Compound  Symmetry  Case  Theory  WF [eV]
Cr2Se3  P-31c, No. 163  (0001) facet  r²SCAN  4.79